Computed values

Calculations on Ag4TeSe3S4 (P1) with r2SCAN meta-GGA yield an atomic volume of 24 Å³/atom.
Calculations on ScRh6P4 (P-6m2) with r2SCAN meta-GGA yield a ΔHf of -0.9 eV per atom.
With r2SCAN+rVV10, we obtain for SnS (F-43m) a ΔHf of -0.1 eV per atom. In experiments on SnS (Pnma), the formation enthalpy is -100 kJ/mol (298 K).
With r2SCAN meta-GGA, we obtain for TcRh5 (P4/mmm) a ρ of 12.30 g/cm³, an energy relative to the most stable decomposition products of 47 meV per atom, a cohesive energy Ec of 5.63 eV per atom and a total density of states (TDOS) at EF of 1.01 per eV per atom.
Calculations on H2O4RbTa (No. 157) with r2SCAN meta-GGA yield an energy relative to the most stable decomposition products of 10 meV per atom.
Calculations on Y2HgO2 (I4/mmm) with r2SCAN meta-GGA yield a ρ of 7.37 g/cm³, an energy relative to the most stable decomposition products of 30 meV per atom, a cohesive energy Ec of 5.61 eV per atom and a total density of states (TDOS) at EF of 0.21 per eV per atom.
With r2SCAN meta-GGA, we obtain for AlMgPt (No. 129) a ρ of 7.79 g/cm³, an energy relative to the most stable decomposition products of 79 meV per atom, a cohesive energy Ec of 4.50 eV per atom and a total density of states (TDOS) at EF of 0.36 per eV per atom.
Calculations on α-NaFeO2-type BiKS2 with G0W0@r2SCAN (with r2SCAN's spin-orbit coupling added) yield a calculated G0W0+SOC direct band gap of 2.06 eV and a calculated minimum direct gap minus fundamental gap from G0W0 with spin-orbit coupling of 0.34 eV.
With r2SCAN meta-GGA, we obtain for Br4RbY (No. 36) a magnetization M of 0.0 Bohr magnetons per atom.
With DFT (PBEsol), we obtain for N2Zr3 (No. 71) a resistivity of a square wire of width 8 nm at room temperature of 20.7 μΩ·cm.
With HSE06 with spin-orbit coupling, we obtain for CdGa2Ge2Te2Br2 (P-3m1) a difference between the minimum direct gap and the fundamental gap (HSE06+SOC) of 0.00 eV.
With DFT (PBEsol), we obtain for D022 Al3Ti (No. 139) a smallest principal value of the phonon-limited resistivity tensor at room temperature of 9.69 μΩ·cm, a resistivity anisotropy ρ_max/ρ_min of 1.08, a ρph(77 K) from Ziman's resistivity formula of 0.71 μΩ·cm, a phonon-limited (1/ρ)(dρ/dT) at room temperature of 0.416 % per K, an electron momentum relaxation time at room temperature (Drude model) of 27.2 fs and a plasma frequency (PBEsol) of 4.25 eV.
Calculations on BiLi7O6 (No. 146) with r2SCAN meta-GGA yield a ρ of 4.29 g/cm³, an energy relative to the most stable decomposition products of 16 meV per atom and a cohesive energy Ec of 3.98 eV per atom.
With r2SCAN+rVV10, we obtain for BiClSr (No. 129) a ρ of 6.11 g/cm³, an energy relative to the most stable decomposition products of 63 meV per atom, a cohesive energy Ec of 3.70 eV per atom and a total density of states (TDOS) at EF of 0.10 per eV per atom.
Calculations on HfPaTc2 (No. 225) with PET-OMat, Reuss's bound at 300 K (on a structure that the potential relaxed and DFT didn't) yield a Reuss bulk modulus at room temperature from a machine-learning interatomic potential of 166 GPa.
With r2SCAN meta-GGA, we obtain for AcI (No. 194) a smallest principal value of the phonon-limited resistivity tensor at room temperature of 20.13 μΩ·cm, a resistivity anisotropy ρ_max/ρ_min of 9.51, a phonon-limited resistivity at 77 K from the Ziman formula (r2SCAN) of 6.44 μΩ·cm, a temperature coefficient of the phonon-limited resistivity at room temperature in r2SCAN of 0.34 % per K, a τ_Drude (300 K, r2SCAN) of 20.7 fs and a r2SCAN plasma frequency of 2.87 eV.
Calculations on KN2Nb (No. 122) with HSE06 hybrid DFT yield an atomic volume of 18 Å³/atom.
Calculations on BeCrF6K2 (No. 139) with r2SCAN+U yield a ρ of 3.40 g/cm³ and an energy relative to the most stable decomposition products of 119 meV per atom.
With r2SCAN meta-GGA, we obtain for CdK2O4Sn (No. 5) a ρ of 4.36 g/cm³ and an energy relative to the most stable decomposition products of 43 meV per atom.
With r2SCAN+rVV10, we obtain for Cs3AuTe2 (R-3c) an energy relative to the most stable decomposition products of 1 meV per atom.
Calculations on AsLu2N3O4 (No. 2) with r2SCAN, of the electrons alone, at long wavelengths yield a Δn of 0.237 and a refraction index of 1.921.
With Boltzmann equation in PET-MAD, on a structure that the potential relaxed and DFT didn't, we obtain for LuNaO2 (No. 166) (temperature: 300) an orientationally averaged κph at room temperature from the BTE with MLIP force constants of 9.36 W m⁻¹ K⁻¹, a BTE-calculated κ_latt in the direction of easiest heat flow at room temperature (ML interatomic potential) of 11.87 W m⁻¹ K⁻¹, a phonon thermal conductivity κph in the direction where it is lowest, from the Boltzmann equation with an ML potential at room temperature of 4.33 W m⁻¹ K⁻¹, a ratio of κL along the most conductive direction to that along the least conductive at room temperature (Boltzmann transport, ML interatomic potential) of 2.74, an isotropic average of κl at room temperature in the absence of isotopic disorder (MLFF-based Boltzmann transport calculation) of 9.36 W m⁻¹ K⁻¹ and a mean ratio of phonon linewidth to phonon frequency at room temperature from the Boltzmann equation with MLIP force constants of 2.6 %.
Calculations on Cl2PbZr (No. 187) with optB86b-vdW yield a magnetization M of 0.0 Bohr magnetons per atom.
Calculations on Ca3O4Pd (No. 12) with r2SCAN meta-GGA yield a magnetization M of 0.0 Bohr magnetons per atom.